Computed values

* LuTiNO₂ in I2₁2₁2₁, #24: SCAN0 calculated band-gap energy 3.45 eV